Simulation summary

According to r2SCAN with semicore states, an In atom (bonded to 5 O at 2.06 to 2.29 Å) in InGaZnO4 in a low-density amorphous state at 5.24 g/cm³ (undefected host, quenched structure no. 6) (remark: such values missed their lab check, which had only other elements; a learned potential made the glass; the sign means little, as η is near 1) has a QCC C_Q for In-115 of 188 MHz.